Computed values

Calculations on an ordered alloy with indium at a site fraction x = 1/16 on the silicon sublattice of Si (#227) (neutral Si15In cell of symmetry F-43m, in tension along [111], other stresses relaxed) with DFT (r2SCAN) yield a stored elastic energy at 15% elongation of 184.1 meV/atom, a stored elastic energy at 17.5% elongation of 239.5 meV/atom, a stored elastic energy at 18.8% elongation of 267.4 meV/atom and a stored elastic energy at 20% elongation of 294.1 meV/atom.

With rev-vdW-DF2, we obtain for the band of the umbrella of SiH3 bonded to O (one mode per cell) at the reacting site before the step O-SiH3* + H2O → O-SiH2(OH)* + H2 (earlier: SiH3(NiPr2) binds at O-H and loses NiPr2 as HNiPr2) on α-cristobalite SiO2(101) surface with 4.9 single silanol groups per nm² (1.6 nm² cell) (remark: not checked against measurements) an IR intensity per cell with the field normal to the surface of 190 km/mol.

With r2SCAN ΔSCF on r2SCAN+rVV10 geometries, we obtain for a surface Hf atom (bonded to 6 O, and to F of the adsorbate; 1.3 Å below the adsorbate-free surface's top heavy atom) beside reacted HF (split into F (on Hf) and H (on O)) on clean (-111) face of HfO2 in the monoclinic phase (coverage 0.76 per nm²) (remark: its lab check passed, but had no case like this; other products may be lower; less sure for a transition metal in a compound) a Hf 4f7/2 binding energy shift relative to the substrate peak of -0.04 eV, an initial-state contribution to the Hf 4f7/2 core-level shift relative to the substrate peak of -0.27 eV and a ΔBE_final(Hf 4f7/2) vs. substrate peak of 0.23 eV.

With ωB97X-D3(BJ), we obtain for the product complex of the gas-phase ligand exchange Rh(acac)(cod) + Si2H6 → RhH(cod) + CH3C(O)CHC(CH3)OSiH2SiH3 (singlet; acac: acetylacetonate, cod: 1,5-cyclooctadiene) a distance between the Si and O atoms that become bonded in the reaction of 1.70 Å and a Mayer bond order of the new Si–O bond made by the reaction of 0.94.